| Crystal | Symmetry | System | Functional | Remark | Result | observed |
|---|---|---|---|---|---|---|
| calcium thiogallate | Imma, no. 74 | - | r²SCAN | - | computed least direct gap 0.25 eV | CaGa2S4 (orthorhombic, Fddd): band gap 4.2 eV |
| ZrTiN | Pmmn | (101) surface | r²SCAN | - | surface energy 1.93 J/m² | - |
| Ni6CuZn3 | P21/m | - | r²SCAN | the magnetic order is undecided | magnetic moment 0.00 μB per atom | - |
| (0001)-oriented GaNi$_3$Nb$_2$ surface | P6$_3$/mmc, no. 194 | slab: large | RPBE | - | adsorption energy of F by RPBE -1.595 eV | - |
| (110)-oriented NiLuBC surface | P4/nmm, no. 129 | ISPIN = 1 | r²SCAN | - | work function 3.69 eV | - |
| (01$\bar{1}$)-oriented TeSe$_3$O surface | P1, no. 1 | - | r2SCAN+rVV10 | may be polar | surface energy 0.31 J/m² | - |
| SrO$_3$ | Aea2, no. 41 | - | a search for surface states (r2SCAN) | may differ on a face or cut of like energy | computed reach of empty surface states into the gap 0.00 eV; computed reach of filled surface states into the gap 0.07 eV; computed part of the gap that surface states fill 0.07 eV | - |
| (111)-oriented Sc$_3$YO$_6$ surface | Ia$\bar{3}$, no. 206 | - | r²SCAN | - | surface energy 1.07 J/m² | - |
| Zn$_2$PtCa | Pnma, no. 62 | - | r²SCAN | - | density 7.99 g/cm³; energy above competing phases 2 meV/atom; cohesive energy 3.36 eV/atom; states at Fermi level 0.44 per eV per atom | - |
| Al$_9$GaIn$_8$Ag$_{18}$O$_{36}$ | P$\bar{3}$m1, no. 164 | - | r2SCANh | - | volume 12.6 Å³ per atom | - |
| bismuth scandate | R3c, no. 161 | - | HSE06 | - | computed band gap 4.22 eV | - |
| (012)-oriented Nb$_6$Li$_5$O$_{18}$ surface | P1, no. 1 | - | r²SCAN | may be polar | surface energy 0.81 J/m² | - |